First-principles data

rev-vdW-DF2 run on CO(ads) on (Al,Ni)-terminated NiAl(110) with preadsorbed Al (12.8 nm⁻²), lateral cell area: 0.94 nm² (remark: the surface itself rearranges) finished: shortest C–Al bond length between adsorbate and surface = 2.03 angstrom, shortest O–Al bond length between adsorbate and surface = 1.80 angstrom, r(C–O) within the adsorbate = 1.40 angstrom
rev-vdW-DF2 run on CH₃N(CH₃)CH₂CHCH₂/Ni₂Al₃(10-11) (Al-terminated) finished: shortest C–Al bond length between adsorbate and surface = 2.04 angstrom, shortest N–Al bond length between adsorbate and surface = 2.15 angstrom, d_max(C-C) within the adsorbate = 1.55 angstrom, longest C-N bond length in the adsorbate = 1.50 angstrom